{"compound": "FeGa3", "space_group": "#136", "system": "Br replacing Ga (Br_Ga) (3-fold site), sublattice concentration 1/24", "method": "DFT (PBEsol)", "remark": "doubtful: the moment doesn't fit the electron count, so bands are partly filled on this k-mesh", "total magnetization of the cell [Bohr magnetons]": 0.989, "maximum local spin moment [Bohr magnetons]": 0.365}
{"compound": "Y5Ru4Ga", "space_group": "#123", "method": "r²SCAN+SOC", "density of states within about 0.4 eV of the Fermi energy [states/eV per atom]": 0.633}
{"compound": "ZnTa2O6", "space_group": "P42/mnm", "system": "(001) surface, 4.6 Å film", "measured": "bulk ZnTa2O6 (Pbcn): band gap 4.36 eV", "method": "DFT (PBEsol)", "theoretical minimum vertical band gap [eV]": 0.637}
{"compound": "TiNb3Mo4", "space_group": "Pmmm", "system": "Ta substituting for Nb (site 1 of 2), 1 in 12", "method": "DFT (PBEsol)", "density of states within about 0.4 eV of the Fermi energy [states/eV per atom]": 0.927}
{"compound": "(100)-oriented Hf5In2 surface", "space_group": "#12", "system": "t_film = 18.9 Å", "method": "DFT (PBEsol)", "electron work function [eV]": 3.76}
{"compound": "ZrPt5As", "space_group": "#123", "system": "neutral Pt self-interstitial (Pt_i), relative to the pure elements, supercell of 28 atoms", "method": "HSE06 hybrid DFT", "remark": "doubtful: it includes the strain energy of another functional's geometry", "formation enthalpy [eV]": 2.18}
{"compound": "Y3Au2Al", "space_group": "#123", "method": "HSE06 hybrid DFT", "bulk elastic modulus [GPa]": 79}
{"compound": "Ta6Mo", "space_group": "I4/mmm", "method": "HSE06 hybrid DFT", "density of states within about 0.4 eV of the Fermi energy [states/eV per atom]": 0.948}
{"compound": "ZnGaAlO4", "space_group": "Imma", "method": "WC", "cell volume per atom [Å³ per atom]": 10.0}
{"compound": "(010)-oriented NaBi2NbO6 surface", "space_group": "#14", "system": "t_film = 9.1 Å", "method": "DFT (PBEsol)", "specific surface energy [J/m2]": 0.56}
{"compound": "VWPd4", "space_group": "P4/mmm", "system": "(101) surface, 10.6 Å film", "method": "DFT (PBEsol)", "magnetic moment [μB per atom]": 0.06}
{"compound": "(101)-oriented rutile SnO2 surface", "space_group": "#136", "system": "t_film = 13.3 Å", "measured": "SnO2 (P42/mnm): electron affinity 4.3 eV", "method": "HSE06 hybrid DFT", "electron affinity (EA) [eV]": 5.95}
{"compound": "Sn2Ge5", "space_group": "#8", "system": "As replacing Ge (As_Ge) (site 3 of 10), sublattice concentration 1/30", "method": "r²SCAN+SOC", "remark": "doubtful: it includes the strain energy of another functional's geometry", "energy of substitution [eV]": 0.18}
{"compound": "Hf2AlGa5", "space_group": "Cmmm", "method": "r2SCAN meta-GGA", "density of states within about 0.4 eV of the Fermi energy [states/eV per atom]": 0.283, "energy relative to the composition-weighted average of HfGa3 and HfAl3 in their I4/mmm forms [meV/atom]": 24.25}
{"compound": "YZn2Sn2", "space_group": "Cmcm", "system": "(001) surface, 4.3 Å film", "method": "DFT-LDA", "remark": "doubtful", "density of states within about 0.2 eV of the Fermi energy [states/eV per atom]": 0.678}
{"compound": "ZrIr2Zn", "space_group": "#225", "method": "r2SCAN meta-GGA", "cell volume per atom [Å³ per atom]": 15.6}
{"compound": "Cs2MnBr6", "space_group": "#225", "system": "In replacing Mn (In_Mn), sublattice concentration 1/4", "method": "HSE06 hybrid DFT", "remark": "doubtful: the moment doesn't fit the electron count, so bands are partly filled on this k-mesh", "theoretical largest E_g near the Fermi energy [eV]": 1.710, "theoretical energy of the lowest unoccupied state relative to the highest occupied state [eV]": 0.000, "total magnetization of the cell [Bohr magnetons]": 9.55, "maximum local spin moment [Bohr magnetons]": 3.576}
{"compound": "K6Na6BiSb3", "space_group": "#8", "method": "PET-OMat-S (machine-learned potential)", "ΔE_f [eV atom⁻¹]": -0.41}
{"compound": "zinc-blende ZnTe", "measured": "formation enthalpy -120 kJ/mol (cubic)", "method": "MACE-MPA-0 (machine-learned potential)", "ΔE_f [eV atom⁻¹]": -0.50}
{"compound": "Hf4NbN5", "space_group": "I4/m", "system": "(001) surface, 4.5 Å film", "method": "r2SCAN meta-GGA", "remark": "doubtful", "density of states within about 0.2 eV of the Fermi energy [states/eV per atom]": 0.323}
{"compound": "SiP", "space_group": "#160", "system": "two-dimensional structure, 4 layers thick", "method": "r2SCAN meta-GGA", "VBM depth below vacuum [eV]": 5.44}
{"compound": "ZrTi3Sb2P2", "space_group": "#156", "system": "neutral Ti-on-Sb antisite defect (Ti_Sb) (next to 6 Ti), relative to the pure elements, supercell of 32 atoms", "method": "PET-MAD-S 1.6 (machine-learned potential)", "formation enthalpy [eV]": 3.22}
{"compound": "(11-20)-oriented CsAuF6 surface", "space_group": "#148", "system": "t_film = 8.0 Å", "method": "DFT (PBEsol)", "VBM depth below vacuum [eV]": 8.75}
{"compound": "Sn4GeS5Se5", "system": "neutral Se-on-S antisite (site 4 of 5) in a sheet, 30-atom cell", "method": "r2SCAN meta-GGA", "remark": "doubtful", "VBM depth below vacuum [eV]": 6.55}